- hexagonal Ti6Bi2P [P-62m, No. 189]: PBEsol+DMFT calculated bandgap energy 0.0 eV
- LiO8 [P-1]: HSE06+D3(BJ) (remark: doubtful: a missing or small moment may come from starting with too little spin, or none) electronic DOS in a window of about ±0.4 eV centered on the Fermi energy 0.172 states/eV per atom
- trigonal Ag2Cr2TiSe6(10-11) surface [P-31m, No. 162], film 8.3 angstroms in thickness: PBEsol+DMFT largest screened d-shell local moment in the paramagnetic phase 3.270 Bohr magnetons, largest unscreened (instantaneous) d-shell local moment 3.516 Bohr magnetons
- Ta3WCo8 [P3m1]: DFT-PBEsol electronic DOS in a window of about ±0.4 eV centered on the Fermi energy 1.450 states/eV per atom
- Ca3Pd [Pnma], (010) surface, 9.6 Å film: DFT-r2SCAN nearest-neighbor distance averaged over all atoms 2.954 angstrom, geometric slab thickness excluding atomic radii 8.204 angstrom, min. internuclear distance 2.941 angstrom
- rhombohedral BiSbSeTe2 [R-3m, No. 166]: r2SCAN+D3(BJ) lattice parameter a 4.249 angstrom, lattice parameter c 61.23 angstrom, density 6.919 g cm⁻³, nearest-neighbor distance averaged over all atoms 3.012 angstrom, avg. interlayer spacing 10.21 angstrom
- Ti2Ge [I4/mmm], (001) surface, 14.3 Å film: TM (remark: doubtful: it includes the strain energy of another functional's geometry) surface energy per unit area 1.9 J/m²
- monoclinic Cs2Mg2KTlTe4 [Cm, No. 8]: EV93 calculated bandgap energy 2.1 eV